MgSc2Rh (P4/mmm)
functional: MACE-MPA-0 (machine-learned potential)
ΔEf: -0.53 eV atom⁻¹

trigonal C2Nb3P2Sc (P3m1), -0.5% uniaxial strain parallel to [1-100]
functional: r²SCAN
mean transverse strain ε_trans: 0.126 %

HfS6Sn2, isolated sheet, in the Sn2PtS6 lattice
functional: MACE-MPA-0 (machine-learned potential)
remark: without LO-TO splitting
top zone-centre optical mode: 316 1/cm

orthorhombic Hg2S2Se3Zn3 (Imm2)
functional: B3LYP
volume: 25.3 Å3/atom

rhombohedral C5Si5Sn2Ti2 (R3m)
functional: r²SCAN
ΔEf: 0.38 eV atom⁻¹

orthorhombic Co2Hf3Ni2Si5 (Pmm2)
functional: MACE-MPA-0 (machine-learned potential)
ΔEf: -0.63 eV atom⁻¹

trigonal Pd3S8Ta2 (P-3m1)
functional: rVV10
volume: 24.8 Å3/atom

orthorhombic CoNi3 (Pmmn)
functional: SevenNet-l3i5 (machine-learned potential)
remark: without LO-TO splitting
top zone-centre optical mode: 322 1/cm

Fe5Co2Pt (R3m)
functional: HSE
magnetization M: 2.48 Bohr magnetons per atom

tetragonal ordered TaW0.2Mo0.8 (P4/mmm)
functional: GGA-PBEsol
remark: without LO-TO splitting
top zone-centre optical mode: 242 1/cm

NaTbO2 (R-3m)
functional: r²SCAN
volume: 14.0 Å3/atom

orthorhombic C5GeSi4Sn2 (Pmm2), external pressure of 15 GPa
functional: r²SCAN+SOC
electronic density of states near the Fermi level (within about 0.4 eV): 0.079 states/eV per atom

BaSr3O8 (Pmm2)
functional: r²SCAN
volume: 18.5 Å3/atom

hexagonal Ag2Si3 (P63/mmc)
functional: PET-OMAD-S (machine-learned potential)
elastic stiffness constant C11: 129.8 GPa
elastic stiffness constant C12: 66.84 GPa
elastic stiffness constant C13: 69.84 GPa
elastic stiffness constant C33: 98.34 GPa
elastic stiffness constant C44: -1.10 GPa

monoclinic Co3Nb4Ni3Ti2 (Pm)
functional: r²SCAN
D_calc: 8.364 g/cm^3
average nearest-neighbor distance ⟨dNN⟩: 2.500 Å
lattice parameter a: 4.929 Å
b-axis lattice constant: 7.687 Å
c-axis lattice parameter: 4.948 Å
interaxial angle β in the conventional cell: 119.7 °

Y7LuC3N (R3m), at 4.5 GPa
functional: BEEF-vdW
volume: 20.8 Å3/atom

monoclinic AuCuK2Se2 (C2/m)
functional: HSE
computed band gap Eg: 2.22 eV

tetragonal CoMgRhZr (P-42m)
functional: GGA-PBEsol
min. optical phonon freq. at Γ (imag. as negative): 111.1 1/cm

monoclinic Nb7Ta2 (C2/m)
functional: PET-OMAD-S (machine-learned potential)
ΔEf: 0.00 eV atom⁻¹

Ca2Cd3Cu2 (C2/m)
functional: r²SCAN
lattice parameter a: 10.25 Å
b-axis lattice constant: 4.359 Å
c-axis lattice parameter: 7.487 Å
D_calc: 5.941 g/cm^3
average nearest-neighbor distance ⟨dNN⟩: 2.775 Å
interaxial angle β in the conventional cell: 114.5 °

AgCu3Zn4 (P4/mmm)
functional: LDA
volume: 12.5 Å3/atom

tetragonal Al4AsBP4 (I-4)
functional: HSE
volume: 18.8 Å3/atom

triclinic Ge2HfO8Si (P-1), P-1-ordered, unlike-pair fraction 50%
functional: GGA-PBEsol
ΔEf: -2.35 eV atom⁻¹

SiH8 (I-4m2)
functional: LDA
min. optical phonon freq. at Γ (imag. as negative): 108.8 1/cm